First-principles data

When ZrTaMo2Ge2 (#99) is calculated with DFT-PBEsol, the density of states N(E) averaged over approximately E_F ± 0.2 eV is 0.678 states/eV per atom.
We ran HISS on Ag2In (Cmcm) (+1.5% biaxial strain in the (001) plane) and found that its density of states N(E) averaged over approximately E_F ± 0.2 eV is 0.235 states/eV per atom and its mean in-plane stress σ_∥ (positive = tensile) is 1.725 GPa.